Computed values

* ordered Mg$_{2}$Cd$_{0.5}$Zn$_{0.5}$N$_{2}$ (P4/mmm): r2SCAN meta-GGA volume per atom 16.6 Å^3/atom
* sodium protactinium oxide NaPaO$_{3}$ (Im$\bar{3}$): r2SCAN meta-GGA density ρ 6.77 g/cm³, formation energy with respect to competing phases 16 meV per atom, cohesive energy 6.49 eV per atom
* rubidium ruthenium oxide RbRuO$_{3}$ (R$\bar{3}$): r2SCAN meta-GGA density ρ 4.95 g/cm³, cohesive energy 4.41 eV per atom
* FeReSiO$_{7}$ (R3): r2SCAN+U formation energy from the elements -2.05 eV per atom
* magnesium titanium nickel boride MgTi$_{3}$Ni$_{2}$B$_{4}$ (Pmmm): r2SCAN meta-GGA modulus of elasticity in shear 128 GPa, elastic modulus 306 GPa
* RbSrTiNbO$_{6}$ (Pmn2$_{1}$): r2SCAN meta-GGA volume per atom 12.8 Å^3/atom
* FeO(SO$_{4}$) (P4/n): r2SCAN meta-GGA volume per atom 10.9 Å^3/atom
* Na2SrSnTe4 (I-42m): r2SCAN+rVV10 net magnetic moment μ 0.00 μB/atom
* barium uranium oxide BaUO$_{4}$ (P2$_{1}$/c): r2SCAN meta-GGA net magnetic moment μ 0.00 μB/atom
* IrSbTe (Pca2$_{1}$): r2SCAN meta-GGA density ρ 10.94 g/cm³, formation energy with respect to competing phases -93 meV per atom, cohesive energy 4.46 eV per atom; vs experiment: IrSbTe (pyrite type, P213): density = 11.2 g/cm³ (298 K, ordered, X-ray density)
* ordered BiOI$_{0.5}$Br$_{0.5}$ (P4/nmm): r2SCAN with spin-orbit coupling VBM spin splitting (r2SCAN) 0.000 meV, Rashba spin-orbit coupling strength at the top of the valence band in r2SCAN 0.00 eV Å, spin splitting at the bottom of the conduction band with the r2SCAN meta-GGA 0.000 meV, Rashba parameter at the conduction band minimum (r2SCAN) 0.00 eV Å, valley splitting Δ$_{v}$ of the valence band edge at the r²SCAN level 0.000 meV
* barium manganese oxide Ba$_{4}$Mn$_{3}$O$_{9}$ (Imm2): r2SCAN meta-GGA max. atomic moment 4.03 Bohr magnetons, spontaneous magnetization 0.00 T, ferromagnetic stabilization energy relative to the lowest competing magnetic order -108 meV per magnetic atom
* P4S3Br2 (Cm): r2SCAN+D4 volume per atom 31.1 Å^3/atom
* gadolinium chloride GdCl$_{2}$ (R3m): r2SCAN+D4 formation energy from the elements -2.42 eV per atom
* Mg-Fe-Al compound MgFe$_{4}$Al$_{8}$ (I4/mmm): r2SCAN meta-GGA max. atomic moment 1.15 Bohr magnetons, spontaneous magnetization 0.00 T, magnitude of the spin polarisation of the Fermi-level density of states 0.0 %, ferromagnetic stabilization energy relative to the lowest competing magnetic order -24 meV per magnetic atom
* vanadium iron nickel phosphide V$_{2}$Fe$_{3}$Ni$_{9}$P$_{7}$ (P$\bar{6}$): r2SCAN meta-GGA formation energy from the elements -0.54 eV per atom
* titanium vanadium molybdenum carbide Ti$_{2}$V$_{2}$Mo$_{5}$C$_{9}$ (P$\bar{6}$m2): r2SCAN meta-GGA net magnetic moment μ 0.00 μB/atom
* Cr-Al compound CrAl (Pm$\bar{3}$m): r2SCAN meta-GGA compression modulus 108 GPa
* MnSeO$_{3}$ (P2$_{1}$/c): r2SCAN+U max. atomic moment 4.19 Bohr magnetons, spontaneous magnetization 0.00 T, ferromagnetic stabilization energy relative to the lowest competing magnetic order -9 meV per magnetic atom; vs experiment: MnSeO3 (perovskite, Pnma): ordered moment = 4.64 μB (for Mn, 2.6 K, neutron powder diffraction)
* Pb3Rh2Te3 (R-3): r2SCAN+rVV10 compression modulus 76 GPa
* TlBiOF$_{2}$ (P4/nmm): r2SCAN meta-GGA formation energy from the elements -1.88 eV per atom
* pyrite-type OsSe$_{2}$: HSE06+D3 formation energy from the elements -0.44 eV per atom; vs experiment: formation enthalpy = -28.7 kcal/mol, or -0.415 eV/atom (298 K)
* CsCuCrF6 (P41): r2SCAN meta-GGA formation energy from the elements -2.73 eV per atom
* TaWB$_{2}$O$_{8}$ (I$\bar{4}$m2): r2SCAN meta-GGA compression modulus 287 GPa
* Fe2Sc2F13 (P-4): r2SCAN meta-GGA density ρ 3.09 g/cm³, formation energy with respect to competing phases 90 meV per atom, cohesive energy 4.87 eV per atom
* potassium copper zirconium telluride KCuZrTe$_{3}$ (Cmcm): DFT (PBE) volume per atom 30.4 Å^3/atom
* LiNbO3-type MnTiO$_{3}$: r2SCAN+U+rVV10 calculated band-gap energy 2.39 eV
* cobalt vanadium oxide Co$_{2}$VO$_{4}$ (I4$_{1}$/amd): r2SCAN+U+rVV10 density ρ 5.31 g/cm³, formation energy with respect to competing phases 45 meV per atom
* Ba-In-Sn compound BaInSn (P3m1): the RPA on formation and cohesion (on PBEsol's orbitals) (remark: from fcc In and white Sn) random-phase-approximation (RPA) formation energy -0.61 eV per atom
* thorium platinum antimonide Th$_{3}$Pt$_{3}$Sb$_{4}$ (P3m1): HSE06 hybrid DFT calculated band-gap energy 0.00 eV
* lanthanum iodide LaI$_{2}$ (I4/mmm): r2SCAN+rVV10 density ρ 6.01 g/cm³, formation energy with respect to competing phases 9 meV per atom, cohesive energy 4.02 eV per atom, DOS at E$_{F}$ 0.38 per eV per atom
* sodium strontium manganese telluride Na$_{4}$Sr$_{5}$Mn$_{2}$Te$_{9}$ (I4/mmm): r2SCAN meta-GGA net magnetic moment μ 0.00 μB/atom